Simulation summary

r2SCAN predicts that a Ga atom (bonded to 4 O; 3.41 Å from the defect) at interstitial H (charge +1; as a hydroxyl; nearest metals Ga at 2.3 Å, Ga at 2.6 Å, In at 2.7 Å, Zn at 3.0 Å and Ga at 3.2 Å) in amorphous mixed oxide of indium, gallium and zinc in the atomic proportions 1:4:1 (remark: such values missed their lab check; a learned potential made the glass) has a ⁷¹Ga quadrupole coupling C_Q (eQV_zz/h) of -14.8 MHz and a quadrupolar asymmetry parameter η_Q of 0.27. LDA gives an anatase TiO₂ supercell of 12 formula units with 2 Mg and 4 Sb substituting for Ti (space group P-1, lowest-energy configuration sampled, fully relaxed at zero pressure, a ≤ b in the parent anatase frame, single domain, strain held fixed, 0 K) (remark: the same calculation in r2SCAN+rVV10 missed its lab check) a lowest principal static k-value of 13.4, a middle eigenvalue of the static dielectric tensor of 19.3 and a largest eigenvalue of the static dielectric tensor of 28.3. PBEsol at r²SCAN's lattice gives a N-on-O substitution paired with a Zn-on-Ga substitution in beta-gallium(III) oxide [No. 12] (charge +3, at a 4-fold site of Ga and a 3-fold site of O, C1 but nearly Cs symmetry, local vibrational mode: the 2nd highest of 2, an asymmetric O-N-O stretch) (remark: its lab check passed, but had no case like this; may lie within the host's longitudinal optical band) a harmonic wavenumber ν̃ of 845 cm^-1. PBEsol ΔSCF on r²SCAN+rVV10 geometries gives a C atom (bonded to 2 H and 2 C; one of 2 alike) of intact adsorbed (di-sec-butylamino)silane on bare Cu(111) slab (1.14 nm⁻² coverage) (remark: not checked against measurements) a core-level C 1s binding-energy shift (relative to C bonded to 2 H and 2 C in gaseous SiH3(NsBu2), after adding the adsorbate-free surface's work function) of -0.84 eV. DD-r²SCAN gives Zn on B's site in BN [F-43m] (net spin 2 μB at charge +1 and 1 μB at charge 0) a transition level ε(+/0) measured from the VBM of 0.45 eV and a transition level ε(+/0) measured down from the CBM of 6.23 eV. r2SCAN predicts that an O atom (bonded to 2 Ga and 1 Zn; 2.55 Å from the defect) at an O vacancy (charge +2; the missing O was bonded to 3 Ga and 1 Zn; nearest metals Ga at 2.4 Å, Ga at 2.4 Å, Ga at 2.5 Å, Zn at 2.7 Å and Zn at 3.0 Å) in amorphous Ga-Zn-O with Ga:Zn = 2:1 (remark: such values missed their lab check; a learned potential made the glass; includes a lasting rearrangement of the glass; the sign means little, as η is near 1) has a nuclear quadrupole coupling constant C_Q of ¹⁷O of -5.67 MHz and a quadrupolar asymmetry parameter η_Q of 0.93. HSE06 predicts that a Si vacancy near the Ge/Si(001) interface with the Ge pseudomorphic (d = 0.7 Å into Si from interface 1, site coordinated by 2 Ge and 2 Si atoms) (remark: one site in one model; one charge is only metastable; a nearby site is lower; a lower state of another sort isn't counted; this method missed its lab check) has a trap energy E_T − E_V for the 0/-1 transition, referenced to the Ge valence band of -0.15 eV, an E_CBM(Ge) − ε(0/-1) of 0.60 eV, a trap energy E_T − E_V for the 0/-1 transition, referenced to the Si valence band of 0.81 eV, an E_CBM(Si) − ε(0/-1) of 0.31 eV, a trap energy E_T − E_V for the -1/-2 transition, referenced to the Ge valence band of 0.17 eV and an E_CBM(Ge) − ε(-1/-2) of 0.27 eV. RPBE predicts that N migration along the Ti-terminated Cu(111)/TiN(111) coincidence interface (4:3 heterointerface supercell, azimuthal angle 30°, misfit strain of -2.4% and -2.4% accommodated in TiN) (remark: the same calculation in r2SCAN missed its lab check; an idealized interface) has an excess energy of N on a substitutional site over the most favorable N configuration there of 0.64 eV and a relative stability of the N interstitial (energy above the lowest-energy N state there) of 0.00 eV. ωB97M-V//r²SCAN+rVV10 predicts that the etch step (*Ge)2(*GeH)Ge(SH) + H2O(g) → (*Ge)2Ge(OH)(SH) + *GeH2 (H2O breaking the Ge-Ge dimer bond) on Ge(100)-(2×1), with one SH and one H on each dimer, and every SH on the same side of the row (at a site where one Ge atom starts bonded to S at 2.26, Ge at 2.45, Ge at 2.46, Ge at 2.50 Å, 1.28 nm² cell) (remark: not checked against measurements) has an adsorption energy of the unreacted molecule (negative = exothermic) of -0.36 eV and a reaction energy from the separated reactants to the product of -0.15 eV. HSE06 on r²SCAN geometries predicts that an In atom (bonded to 5 O and 1 H; to 5 O without the defect; 2.13 Å from the defect) at interstitial H (charge -1; as H on metal; nearest metals In at 1.8 Å, In at 2.1 Å, In at 2.8 Å, In at 3.1 Å and In at 3.2 Å) in amorphous In-Zn-O with In:Zn = 5:1 (remark: such values missed their lab check, which had only other elements; a learned potential made the glass; usually not the lowest form at this charge) has a ¹¹⁵In quadrupole coupling C_Q (eQV_zz/h) of -51 MHz. r²SCAN+rVV10//rev-vdW-DF2 predicts that Mo(CO)6 adsorbed on Si-terminated Mo5Si3(110) (remark: the same calculation in rev-vdW-DF2 missed its lab check on binding energies) has a harmonic free energy of adsorption at 10 Pa and 200 °C of 0.82 eV, a harmonic free energy of adsorption at 10 Pa and 300 °C of 1.07 eV and a harmonic free energy of adsorption at 10 Pa and 400 °C of 1.31 eV. optB88-vdW//rev-vdW-DF2 predicts that the reaction 2 Cu(s) + Cu(P(CH3)3)(acac)(g) → Cu3P(s) + 3 C(s) + CO2(g) + 4 CH4(g) (acac: acetylacetonate) (remark: this method missed its lab check, putting depositions too far uphill) has a ΔE_elec of reaction of -2.23 eV, a thermodynamic driving force as ΔG of reaction at 200 °C, each gas at 1 bar of -4.86 eV, a thermodynamic driving force as ΔG of reaction at 300 °C, each gas at 1 bar of -5.36 eV and a thermodynamic driving force as ΔG of reaction at 400 °C, each gas at 1 bar of -5.83 eV. HSE06 predicts that a Cl-on-O substitution paired with a La-on-Zr substitution in monoclinic zirconium dioxide [No. 14] (lowest formation energy configuration for each q) (remark: its two charges lie on unlike sites or axes; not checked against measurements) has a transition level ε(2+/0) measured from the VBM of 0.76 eV, a shift per unit pressure of the (+2/0) defect level measured from the valence band edge, E_T − E_V of -12 meV/GPa and a pressure coefficient of E_C − ε(+2/0) of 9 meV/GPa. r²SCAN with a full core hole predicts that an O atom (neighbours Ga at 1.82 Å (which has 4 O), Zn at 2.04 Å (4 O), In at 2.15 Å (5 O); 4.0 Å from the defect) at an O vacancy (charge 0; the missing O was bonded to 2 In and 1 Zn; nearest metals Zn at 1.6 Å, In at 1.9 Å, In at 1.9 Å, Ga at 3.3 Å and Zn at 3.6 Å) in amorphous phase of InGaZnO₄ (3 K/ps quench) (1 eV broadening, energies calibrated against the measured ZnO peak) (remark: not checked against measurements; a learned potential made the glass) has a X-ray absorption cross section at the single peak of the oxygen K edge of 0.95 Mb. r2SCAN predicts that interstitial H in non-crystalline In-Sn oxide of metal ratio In:Sn = 5:1 (155-atom cell, configuration 6, Fermi energy at the conduction band edge, ½H₂ reference) (remark: a learned potential made the glass; not checked against measurements) has an E_f at the most stable site (q = +1) of -1.76 eV and a ΔE_f(q = -1) at the lowest-energy site, with q = -1 limited to the hydride of 1.52 eV. PBEsol ΔSCF on r²SCAN+rVV10 geometries gives a C atom (in CHF2; bonded to H and 2 F, and to O of the surface) of reacted CF2 (turned into CHF2 (with H from the slab, on Hf and O)) on amorphous HfO₂ with 6.7 OH groups/nm² (0.84 nm⁻² coverage) (remark: its lab check passed, but had no case like this; one small patch, and a learned potential made the glass; other products may be lower) a C 1s binding energy (referenced to the vacuum level of the adsorbate-free surface, calibrated to one measured line) of 294.81 eV.